Computed values

Within r²SCAN on HSE06 geometries, the carbon-hydrogen pair (C_O–Hᵢ) in c-In₂O₃ (charge 0, spin 1/2, about C1 symmetry, nucleus: In with 5 O at 2.15 to 2.26 Å, 1 C at 2.16 Å and 1 H at 2.41 Å, 2.16 Å from the atom with the most spin) (remark: this charge is never the stable one) is found to have a NQCC of ¹¹⁵In of -294 MHz and a local spin population from Voronoi analysis of 0.010 electrons.